Within transition-state theory on r2SCAN+rVV10, MoO2Cl2 adsorbed on a full inhibitor layer of butanethiol (bound by BuSH → C4H9S* + ½ H2; 5.7 per nm²) on bare (111) face of iridium (1.59 nm² cell, gas at 10 Pa) (remark: not checked against measurements; with estimated vibrations) is found to have a log10 of the equilibrium fractional coverage by the intact molecule at 400 °C, ignoring reactions of -8.6. Within optB88-vdW//r2SCAN+rVV10, the reaction HfCl4 → HfCl3* + Cl* at a full inhibitor layer of aniline (bound by aniline → C6H6N* + H*; 3.6 per nm²), less one molecule per cell, on clean CoSi₂(111) terminated by a Si-Co-Si trilayer (1.10 nm² cell) (remark: not checked against measurements) is found to have a reaction energy from the separated reactants to the adsorbed products of -1.22 eV. The reaction Hf(OiPr)4 → Hf(OiPr)3* + OiPr* (Hf(OiPr)4 = tetraisopropoxohafnium) on bare (111) face of platinum (1.67 nm² cell) was studied in r2SCAN+rVV10 (remark: the saddle may be that of another motion), where its Bader partial charge on the reacting Pt atom in the transition-state structure equals 0.26 e, its Bader partial charge on the reacting Hf atom in the transition-state structure equals 2.50 e and its Bader partial charge on the reacting O atom in the transition-state structure equals -1.01 e. Within transition-state theory on rev-vdW-DF2//r2SCAN+rVV10, (ethylcyclopentadienyl)(pyrrolyl)ruthenium adsorbed on a full inhibitor layer of acetylacetone (enol) (bound by Hacac → C5H7O2* + ½ H2; 3.4 per nm²) on bare (100) face of TiN (1.78 nm² cell, gas at 10 Pa) (remark: not checked against measurements; its electronic state is in doubt; with estimated vibrations) is found to have a log10 of the equilibrium fractional coverage by the intact molecule at 250 °C, ignoring reactions of -10.1. Within transition-state theory on HSE06-D3(BJ)//r2SCAN+rVV10, tetrakis(dimethylamido)hafnium adsorbed on a full inhibitor layer of (dimethylamino)trimethylsilane (bound by SiMe3(NMe2) + H* → SiC3H9* + C2H7N; 2.8 per nm²), less one molecule per cell, on hydroxylated wz-ZnO(0001) slab with a bridging OH surface density of 5.6 nm⁻² (1.44 nm² cell, gas at 10 Pa) (remark: not checked against measurements; the polar slab has an unscreened field; with estimated vibrations) is found to have a log10 of the equilibrium fractional coverage by the intact molecule at 250 °C, ignoring reactions of -2.9. Within rev-vdW-DF2//r2SCAN+rVV10, the reaction HfCl4 → HfCl3* + Cl* at a full inhibitor layer of 1-octanethiol (bound by OctSH → C8H17S* + ½ H2; 5.7 per nm²), less one molecule per cell, on bare (0001) face of ruthenium (1.57 nm² cell) (remark: not checked against measurements; the reference layer relaxed to a lower form) is found to have a reaction energy from the separated reactants to the adsorbed products of -1.04 eV. Within rev-vdW-DF2//r2SCAN+rVV10, the reaction MoO2Cl2 → MoO2Cl* + Cl* at a full inhibitor layer of (dimethylamino)trimethylsilane (bound by SiMe3(NMe2) + F* → C2H6N* + SiC3H9F; 2.5 per nm²), less one molecule per cell, on amorphous HfO2 with 6.7 F per nm² (1.19 nm² cell) (remark: not checked against measurements; one patch of a glass that a learned potential made; the slab has a lower form) is found to have a saddle-point energy relative to the isolated reactants of -0.22 eV, an activation barrier from the adsorbed state of 0.85 eV, a shift of the transition-state energy by the inhibitor, inhibited less uninhibited surface, each at its best site of 0.32 eV and a reaction energy from the separated reactants to the adsorbed products of -0.68 eV. The reaction Si-H* + Hf(MeCp)2Me(OMe) → Si-Hf(MeCp)2Me* + MeOH (Hf(MeCp)2Me(OMe) = methoxo(methyl)bis(methylcyclopentadienyl)hafnium) on H–Si(110) (every top-layer Si singly H-terminated) (1.25 nm² cell) was studied in r2SCAN+rVV10 (remark: not checked against measurements), where its reaction energy from the separated reactants to the adsorbed products equals 1.42 eV, its net reaction energy with reactants and products at infinite separation equals 1.82 eV, its annealed-surface reaction energy, separated reactants to separated products equals 1.39 eV and its E_des of the gaseous product equals 0.40 eV. Within r2SCAN+rVV10, the reaction Ru(EtCp)2 → C14H17Ru* + H* (by C-H scission, on the surface's metal atoms; Ru(EtCp)2 = bis(ethylcyclopentadienyl)ruthenium) on Mo(110) + (2×1)-O(3-fold hollow) at θ = 1/2 (1.12 nm² cell) (remark: not checked against measurements) is found to have a reaction energy from the separated reactants to the adsorbed products of -1.32 eV. The reaction CH3S* + H2 → MeSH + H* at a full inhibitor layer of methanethiol (bound by MeSH → CH3S* + ½ H2; 8.1 per nm²) on bare (110) face of tungsten (1.48 nm² cell, gas at 10 Pa) was studied in transition-state theory on r2SCAN+rVV10 (remark: this method missed its lab check on layers' densities and losses; a higher saddle may lie on the way; the loss may only thin the layer), where its base-10 logarithm of the per-site net rate in s⁻¹ at 150 °C, assuming no competing reactions equals -12.7, its base-10 logarithm of the per-site net rate in s⁻¹ at 250 °C, assuming no competing reactions equals -9.7, its base-10 logarithm of the per-site net rate in s⁻¹ at 350 °C, assuming no competing reactions equals -7.6 and its base-10 logarithm of the per-site net rate in s⁻¹ at 450 °C, assuming no competing reactions equals -6.1. Within r2SCAN+rVV10, the reaction O-H* + Hf(NMe2)4 → O-Hf(NMe2)3* + HNMe2 (Hf(NMe2)4 = tetrakis(dimethylamido)hafnium) at a full inhibitor layer of (dimethylamino)trimethylsilane (bound by SiMe3(NMe2) + H* → SiC3H9* + C2H7N; 2.5 per nm²), less one molecule per cell, on amorphous Si₂N₂O surface terminated with 1.7 NH₂, 3.4 OH and 3.4 NH groups per nm² (1.18 nm² cell) (remark: not checked against measurements; its edge-sharing tetrahedra may be unusually reactive; one patch of a glass that a learned potential made; the slab has a lower form) is found to have a saddle-point energy relative to the isolated reactants of -0.33 eV, an activation barrier from the adsorbed state of 0.50 eV, a shift of the transition-state energy by the inhibitor, inhibited less uninhibited surface, each at its best site of 1.16 eV, a reaction energy from the separated reactants to the adsorbed products of -1.43 eV and a net reaction energy with reactants and products at infinite separation of -0.69 eV. Within transition-state theory on r2SCAN+rVV10, the reaction [C5H7O2]* + AlMe2(OiPr) → Me* + [C5H7O2]AlMe(OiPr)* (AlMe2(OiPr) = isopropoxodimethylaluminium) at a full inhibitor layer of acetylacetone (enol) (bound by Hacac → C5H7O2* + ½ H2; 2.7 per nm²) on bare (111) face of copper (1.48 nm² cell, gas at 10 Pa) (remark: not checked against measurements; a product has no bond to the surface, and might desorb; from a constrained structure, not a true saddle; with estimated vibrations) is found to have a log10 of the back-reaction rate constant in s⁻¹ at 250 °C of 0.4. The reaction O-H* + Mo(cht)(CO)3 → O-Mo(CO)3(cht·H)* (Mo(cht)(CO)3 = tricarbonyl(cycloheptatriene)molybdenum) on wurtzite CoO(0001) with 5.7 bridging OH per nm² (a model of native cobalt oxide) (1.40 nm² cell) was studied in r2SCAN+rVV10, where its final-state (FS) bond length of the new H–C bond equals 1.11 Å and its final-state (FS) bond length of the new Mo–O bond equals 1.99 Å. Within transition-state theory on ωB97M-V//r2SCAN+rVV10, tricarbonyl(trimethylenemethane)ruthenium adsorbed on a full inhibitor layer of 1,2-ethanedithiol (bound by ethanedithiol + NH2* → C2H5S2* + NH3; 3.4 per nm²), less one molecule per cell, on amorphous Si3N4 with 4.3 NH2 and 4.3 NH per nm² (1.16 nm² cell) (remark: not checked against measurements; one patch of a glass that a learned potential made; the reference layer relaxed to a lower form; the slab has a lower form; with estimated vibrations) is found to have an activation energy for molecular desorption from the Arrhenius equation at 250 °C of 0.79 eV, a log10(k_des/s⁻¹) for molecular desorption at 150 °C of 8.1, a log10(k_des/s⁻¹) for molecular desorption at 250 °C of 10.0 and a log10(k_des/s⁻¹) for molecular desorption at 350 °C of 11.2. Within transition-state theory on optB88-vdW//r2SCAN+rVV10, the reaction O-H* + MoO2(acac)2 → O-MoO2(acac)* + Hacac (MoO2(acac)2 = bis(acetylacetonato)dioxomolybdenum) on Cu₂O(100) model of the Cu native oxide, with 5.6 bridging OH sites per nm² (1.43 nm² cell, gas at 10 Pa) (remark: r2SCAN+rVV10 missed its lab check on sticking probabilities; a lower path may exist; a structure isn't fully relaxed; crowded by its periodic images; the saddle covers only part of the step) is found to have a log10 of the back-reaction rate constant in s⁻¹ at 250 °C of 10.0. Within r2SCAN+rVV10, the reaction O-H* + HfCl4 → O-HfCl3* + HCl at a full inhibitor layer of butanethiol (bound by BuSH + OH* → C4H9S* + H2O; 5.8 per nm²) on hydroxylated hexagonal La₂O₃(0001) (10.0 OH/nm²) (1.20 nm² cell) (remark: not checked against measurements; other bonds change too; the slab has a lower form; the surface has many forms, and lower ones may exist) is found to have a net reaction energy with reactants and products at infinite separation of 1.06 eV.